Simulation summary

YZr2W3Re3 (P-3m1), (0001) surface; RPBE; O adsorption energy (RPBE): -2.46 eV
CdLi2SiS4 (I-42m, #121), neutral Cd-site vacancy; r²SCAN+rVV10; vacancy-induced change in total magnetic moment: 0.00 μ_B